Calculated properties

Formula, Symmetry, Functional, Result
Li31MnO8SCl15, P4mm, DFT (r2SCAN), density 2.14 g/cm³; energy above competing phases 29 meV/atom; cohesive energy 3.71 eV/atom
SrCaCdF6, P4/nmm, DFT (r2SCAN), density 4.62 g/cm³; energy above competing phases 18 meV/atom; cohesive energy 4.76 eV/atom
pyrochlore Y2Hf2O7, Fd-3m, DFT (r2SCAN), density 7.51 g/cm³; energy above competing phases 34 meV/atom; cohesive energy 7.55 eV/atom
W9Au6Si16, I4/mmm, DFT (r2SCAN), density 12.30 g/cm³; energy above competing phases 58 meV/atom; cohesive energy 5.57 eV/atom; states at Fermi level 0.24 per eV per atom